Simulation summary

SnSiO4 (Cmmm), +2.4% biaxial strain in (010), no Poisson relaxation by revTPSS -> energy relative to the unstrained structure 22.96 meV per atom, avg. in-plane stress (+ = tension) 15.60 GPa
PdS2 (Pbca) by MACE-MPA-0 (machine-learned potential) (remark: doubtful: it includes the strain energy of another functional's geometry) -> formation energy -0.2 eV atom⁻¹; vs expt.: formation enthalpy = -81.2 kJ/mol, or -0.281 eV/atom (298 K)
hexagonal CdSe, ε_[0001] = +3%, uniaxial by PET-OMAD-S+D3(BJ) (machine-learned potential) (remark: without LO-TO splitting) -> maximum zone-center phonon frequency (no LO-TO splitting) 189 cm^-1
Pt3ZnO6 (Cmmm), ε_[100] = +1%, uniaxial by DFT (r2SCAN) -> longest O–X distance (X = first-shell neighbor) 2.176 Å, mean lateral strain ε_lat -0.287 %
CrOBr, 2D form by DFT (r2SCAN) -> largest single-site spin moment (m_max) 2.896 μ_B
body-centered cubic Mo by DFT (PBE) -> density of states N(E) averaged over approximately E_F ± 0.2 eV 0.618 states/eV per atom, average Fermi velocity 7.982 10⁵ m/s
GaAlN2 (P3m1) by HSE06@PBE -> calculated bandgap energy 4.2 eV
W3Pt (Pm-3m) by SevenNet-l3i5 (machine-learned potential) -> Voigt–Reuss–Hill shear modulus 64.73 GPa, modulus of elasticity (Hill average) 181.3 GPa, single-crystal elastic constant C11 339.0 GPa, single-crystal elastic constant C12 284.5 GPa, single-crystal elastic constant C44 114.0 GPa, ν_H 0.400